Computed values

Q: What does r2SCAN give for an O atom (neighbours Ga at 1.91 Å (which has 5 O), Ga at 1.92 Å (5 O), In at 2.13 Å (5 O); H at 2.28 Å; 2.28 Å from the defect) at interstitial H (charge -1; as H on metal; nearest metals In at 1.7 Å, Ga at 2.3 Å, In at 3.0 Å, Ga at 3.2 Å and Ga at 3.2 Å) in In-Ga-O in the amorphous phase (In:Ga at. ratio 3:1) (remark: such values missed their lab check; a learned potential made the glass; the structure isn't a minimum in HSE06; usually not the lowest form at this charge; includes a lasting rearrangement of the glass)?
A: The ¹⁷O quadrupolar coupling constant C_Q is 6.30 MHz and the quadrupolar asymmetry parameter ηQ is 0.27.

Q: What does LAK on r2SCAN geometries give for an O atom (bonded to 3 Ga; 2.84 Å from the defect) at an O vacancy holding one H (charge -1; as H on metal; the missing O was bonded to 2 In and 1 Ga; nearest metals Ga at 1.5 Å, In at 2.0 Å, In at 2.4 Å, Ga at 3.0 Å and Ga at 3.4 Å) in amorphous In-Ga oxide (In:Ga = 1:2) (remark: such values missed their lab check; a learned potential made the glass; metals trap two of the electrons, and in HSE06 such forms are almost never as stable as charge +1)?
A: The ¹⁷O quadrupolar coupling constant C_Q is 5.87 MHz.

Task: estimate the HSE06 on r2SCAN geometries result for an O atom (bonded to 2 In and 1 Zn; 3.79 Å from the defect) at an O vacancy holding one H (charge -1; as H on metal; the missing O was bonded to 1 In and 2 Zn; nearest metals Zn at 1.9 Å, Zn at 2.3 Å, Zn at 2.9 Å, In at 2.9 Å and Zn at 3.3 Å) in amorphous In-Ga-Zn-O (In:Ga:Zn = 1:1:2) (remark: such values missed their lab check; a learned potential made the glass; it may ionize in a larger cell; metals trap two of the electrons, and in HSE06 such forms are almost never as stable as charge +1; includes a lasting rearrangement of the glass).
Answer: ¹⁷O quadrupolar coupling constant C_Q -5.00 MHz

Q: What does r2SCAN give for an O atom (bonded to 2 In and 2 Zn; 3.56 Å from the defect) at an O vacancy holding one H (charge -1; as H on metal; the missing O was bonded to 2 In and 2 Zn; nearest metals Zn at 1.9 Å, Zn at 2.0 Å, In at 2.2 Å, In at 2.4 Å and Zn at 3.3 Å) in In-Zn-O in the amorphous phase (In:Zn at. ratio 1:2) (remark: such values missed their lab check; a learned potential made the glass; it may ionize in a larger cell; metals trap two of the electrons, and in HSE06 such forms are almost never as stable as charge +1)?
A: The ¹⁷O quadrupolar coupling constant C_Q is -1.98 MHz and the quadrupolar asymmetry parameter ηQ is 0.83.

Q: What does LAK on r2SCAN geometries give for an O atom (bonded to 2 In and 1 Ga; 3.05 Å from the defect) at interstitial H (charge -1; as a hydroxyl; nearest metals In at 2.7 Å, In at 2.8 Å, Ga at 3.2 Å, In at 3.5 Å and Zn at 3.5 Å) in melt-quenched amorphous InGaZnO₄ (quench rate 270 K/ps) (remark: such values missed their lab check; a learned potential made the glass; it may ionize in a larger cell; metals trap two of the electrons, and in HSE06 such forms are almost never as stable as charge +1)?
A: The ¹⁷O quadrupolar coupling constant C_Q is 4.94 MHz.

Q: What does r2SCAN give for an O atom (bonded to 3 Ga at 1.87 to 2.15 Å) in amorphous Ga2O3 (defect-free, quenched sample 2) (remark: such values missed their lab check; a learned potential made the glass)?
A: The ¹⁷O quadrupolar coupling constant C_Q is 5.01 MHz and the quadrupolar asymmetry parameter ηQ is 0.05.

Q: What does r2SCAN give for an O atom (neighbours Ga at 1.87 Å (which has 4 O), Zn at 1.95 Å (4 O), Zn at 2.03 Å (5 O), Zn at 2.20 Å (5 O); 3.74 Å from the defect) at an O vacancy (charge +2; the missing O was bonded to 1 In, 1 Ga and 1 Zn; nearest metals Ga at 1.9 Å, In at 2.1 Å, Zn at 2.3 Å, Zn at 3.2 Å and Zn at 3.3 Å) in amorphous In-Ga-Zn-O (In:Ga:Zn = 1:1:4) (remark: such values missed their lab check; a learned potential made the glass; includes a lasting rearrangement of the glass)?
A: The ¹⁷O quadrupolar coupling constant C_Q is 0.97 MHz and the quadrupolar asymmetry parameter ηQ is 0.75.

Q: What does LAK on r2SCAN geometries give for an O atom (bonded to 3 In and 1 Zn; 2.77 Å from the defect) at interstitial H (charge -1; as H on metal; nearest metals In at 1.9 Å, In at 1.9 Å, Zn at 3.5 Å, Zn at 3.5 Å and In at 3.6 Å) in amorphous In-Ga-Zn-O (In:Ga:Zn = 4:2:3) (remark: such values missed their lab check; a learned potential made the glass; usually not the lowest form at this charge; includes a lasting rearrangement of the glass)?
A: The ¹⁷O quadrupolar coupling constant C_Q is 3.89 MHz.